DFT results

When hexagonal indium monophosphide (InP) (P6₃mc, No. 186) (wurtzite structure, in tension along [0001], other stresses relaxed) is calculated with DFT (r2SCAN), the strain energy (at 15% tensile strain) is 176.7 meV/atom, the strain energy (at 16% tensile strain) is 197.2 meV/atom, the strain energy (at 17.5% tensile strain) is 225.4 meV/atom and the strain energy (at 20% tensile strain) is 271.8 meV/atom. When cubic zirconium(III) nitride (ZrN) (Fm3̄m, No. 225) (in compression along [110], other stresses relaxed) is calculated with DFT (r2SCAN) (remark: past the first instability in r2SCAN), the strain energy (at 22% compressive strain) is 973.0 meV/atom, the strain energy (at 24% compressive strain) is 1193.0 meV/atom, the strain energy (at 26% compressive strain) is 1437.8 meV/atom, the strain energy (at 28% compressive strain) is 1703.5 meV/atom, the strain energy (at 28.5% compressive strain) is 1771.6 meV/atom and the strain energy (at 29% compressive strain) is 1840.3 meV/atom. When tetragonal titanium(IV) oxide (TiO₂) (I4₁/amd, No. 141) (anatase structure, in tension along [110], other stresses relaxed) is calculated with DFT (r2SCAN) (remark: past the first instability in r2SCAN), the strain energy (at 22.5% tensile strain) is 287.5 meV/atom, the strain energy (at 25% tensile strain) is 346.6 meV/atom, the strain energy (at 27.5% tensile strain) is 408.8 meV/atom, the strain energy (at 30% tensile strain) is 473.6 meV/atom, the strain energy (at 32.5% tensile strain) is 540.4 meV/atom and the strain energy (at 35% tensile strain) is 608.7 meV/atom.